Calculated properties

| formula | symmetry | system | method | remark | result |
|---|---|---|---|---|---|
| CH3CH2CH2C(ads) → CH2CH2CH2C(ads) + H(ads) on the Ru(0001) surface | - | - | rev-vdW-DF2 | this method missed its lab check | reaction barrier measured from the adsorbed reactant 0.65 eV |
| polar dissociation of an isolated SO2I2 molecule by electron impact to isomerized SOI2⁺ and O⁻ | - | - | CCSD(T)//ωB97X-D3(BJ) | not checked against measurements | thermochemical threshold at 0 K 11.81 eV |
| a-SiCN:H (39 at.% H, Si36N22C28H54) | - | reaction Si-N + CH3OH → Si-OCH3 + H-N of one molecule with one Si-N bond, at one 1.75 Å bond picked for a low transition state, with the attacked Si bonded to 1 H and 3 N, and the leaving N to 3 Si at angles of 113° and 122° to the bond | r2SCAN+rVV10 | not checked against measurements; the glass is a bond-switching model | E(pre-reaction complex) − E(empty glass) − E(free molecule) -0.59 eV |
| bare (110) face of tungsten | - | reaction Mo(cht)(CO)3 → C10H7MoO3* + H* (by C-H scission; Mo(cht)(CO)3 = tricarbonyl(cycloheptatriene)molybdenum) at a full inhibitor layer of trimethoxy(propyl)silane (bound by Si(nPr)(OMe)3 → SiC5H13O2* + CH2O* + ½ H2; 2.0 per nm²), less one molecule per cell,, 1.48 nm² cell | r2SCAN+rVV10 | not checked against measurements; the reference layer relaxed to a lower form | ETS − E(separated reactants) -4.33 eV; activation barrier relative to the adsorbed state 1.30 eV; increase in TS energy caused by the inhibitor, relative to the uninhibited surface, each at its best site 1.78 eV; adsorbed-product state energy with respect to the isolated reactants -5.22 eV |
| β-gallium oxide | No. 12 | substitutional Li impurity at the Ga site next to a substitutional Li impurity at the Ga site (LiGa–LiGa), in its lowest form at each charge | DD-r2SCAN | not checked against measurements | relaxation volume (charge state -1, electron reservoir at the VBM) 6.2 Å^3; Ω_rel for q = -1 with EF at the conduction-band minimum -1.0 Å^3 |
| a-TiO2 with an OH site density of 4.1 sites/nm² | - | reaction O-[C3H9Si]* + MoCl5 → O-MoCl4* + [C3H9Si]Cl at a full inhibitor layer of (dimethylamino)trimethylsilane (bound by SiMe3(NMe2) + H* → SiC3H9* + C2H7N; 3.4 per nm²), 1.46 nm² cell | rev-vdW-DF2//r2SCAN+rVV10 | not checked against measurements; a surface atom is drawn up, over an unknown barrier; one patch of a glass that a learned potential made; other bonds change too | adsorbed-product state energy with respect to the isolated reactants -0.15 eV; net reaction energy with reactants and products at infinite separation -0.36 eV |
| reaction Ni(iPr-amd)2(g) + 3/2 SiH3Cl(g) → NiSi(s) + 2 CH3CH(CH3)NC(CH3)NC(CH3)CH3(g) + 1/2 SiHCl3(g) + 3 H2(g) | - | iPr-amd: N,N'-diisopropylacetamidinate | rev-vdW-DF2 | this method missed its lab check, putting depositions too far uphill | electronic reaction energy ΔEr -0.49 eV; ΔG at 200 °C with each gas at 1 bar -2.97 eV; ΔG at 300 °C with each gas at 1 bar -3.41 eV; ΔG at 400 °C with each gas at 1 bar -3.84 eV |
| otherwise H-covered Si(110) | - | reaction PH3(g) → PH2* + H* (dissociative adsorption; PH2 goes to the Si atom and H to the Ge atom) at two bonded surface atoms (bare Si and bare Ge), 1.25 nm² cell | transition-state theory on HSE06-D3(BJ)//r2SCAN+rVV10 | r2SCAN+rVV10 missed its lab check on barriers | base-10 logarithm of the rate constant (s⁻¹) at 1000 °C, with the adsorbed state as the initial state 9.8 |
| gaseous GeF4(NMe3)⁻ | - | doublet, anion of: tetrafluoro(trimethylamine)germanium | ωB97X-D3(BJ) | - | zero-point energy EZP 3.544 eV |
| H at an interstitial site in amorphous In-Ga oxide (In:Ga = 1:5 at. ratio) | - | 180-atom sample no. 8 | HISS + transition-state theory with r2SCAN prefactors | a learned potential made the glass; the activation energy is too high, to judge by measurements | activation energy for defect diffusion (charge +1, 100–400 °C) 1.27 eV; log10 of the diffusion prefactor in cm²/s (charge +1, 100 to 400 °C) -0.4 |
| AlAs (aluminum arsenide) | - | substitutional W impurity at the Al site (WAl), charge +1, 2 unpaired electrons, no free-carrier scattering, 1e20 defects/cm³ | PBEsol (partly with r2SCAN force constants) + T-matrix and Boltzmann transport | the same calculation in r2SCAN missed its lab check on dopants that give free carriers; the defect's scattering is probably a little low; leaves out scattering by the defect's spin or reorientation | mode-averaged phonon-defect scattering rate at 0.5 THz with only the interatomic force constants (IFCs) perturbed 0.014 ns⁻¹; mode-averaged phonon-defect scattering rate at 1 THz with only the interatomic force constants (IFCs) perturbed 0.28 ns⁻¹; mode-averaged phonon-defect scattering rate at 1.5 THz with only the interatomic force constants (IFCs) perturbed 2.0 ns⁻¹; mode-averaged phonon-defect scattering rate at 2 THz with only the interatomic force constants (IFCs) perturbed 12 ns⁻¹; mode-averaged phonon-defect scattering rate at 3 THz with only the interatomic force constants (IFCs) perturbed 30 ns⁻¹; mode-averaged phonon-defect scattering rate at 4 THz with only the interatomic force constants (IFCs) perturbed 39 ns⁻¹ |
| CHCHCHCHC* → CHCHCHC* + CH* on Rh(111) | - | - | harmonic transition-state theory on r2SCAN+rVV10//rev-vdW-DF2 | the same calculation in rev-vdW-DF2 missed its lab check on barriers; the slab's lower magnetic state isn't used | 200 °C forward rate constant, log10(k/s⁻¹) 1.2; 300 °C forward rate constant, log10(k/s⁻¹) 3.3; 400 °C forward rate constant, log10(k/s⁻¹) 4.8; log10(k_rev/s⁻¹) at 300 °C, per site at unit coverages 1.9 |
| Ca2InN | No. 63 | r2SCAN structure, axes a < c < b | r2SCAN + spin-orbit coupling + Boltzmann transport with a constant mean free path | the same calculation in r2SCAN missed its lab check; so anisotropic that a polycrystal's value can lie far from the mean; numerically unsure, as it hardly conducts in one direction | apparent Hall density at T = 295 K based on the magnitude of the average RH 0.531 ×10²² cm⁻³ |
| gaseous ZrCl4(NCMe)⁻ | - | doublet, in loosely held pieces, anion of: (acetonitrile)tetrachlorozirconium | ωB97X-D3(BJ) | - | Hirshfeld charge q(Zr) 0.36 e; charge on each chlorine atom by Hirshfeld partitioning -0.32 e; integrated spin density on the Zr atom (Hirshfeld partitioning) 0.83; Hirshfeld spin on each Cl 0.04 |
| gas-phase reaction Al(N(CH3)2)Br2 → AlBr2 + N(CH3)2 | - | - | CCSD(T)//PBE0-D3(BJ) | not checked against measurements | enthalpy of reaction at 298 K 391.3 kJ mol⁻¹ |
| gaseous Si(OSiH3)⁻ | - | triplet, anion of: (siloxo)silicon | ωB97X-D3(BJ) | - | Hirshfeld partial charge on the central silicon atom -0.53 e; Hirshfeld charge on the siloxo ligand -0.47 e; Hirshfeld spin population on the central Si atom 1.75; Hirshfeld spin population on the siloxo ligand 0.25 |